Cs2CuHgCl6 (I4/mmm); r2SCAN+rVV10; nearest-neighbour Cu–Cl distance: 2.29 Å; nearest-neighbour Hg–Cl distance: 2.37 Å; nearest-neighbour Cs–Cl distance: 3.66 Å
C10H14Cu2I2N4Se2 (P21/c); r2SCAN+rVV10; valence-band density-of-states effective mass: 12 m_e; effective density of states for holes at T = 300 K: 1e+21 cm⁻³; energy separation between the two highest valence bands: 0.00 eV